First-principles data

Within DFT (PBEsol), the neutral vanadium vacancy (Vac_V) (8-fold site) in NiV8 (space group I4/mmm, tetragonal) (27 atoms/cell) is found to have a density of states within about 0.4 eV of the Fermi level of 1.256 states/eV per atom.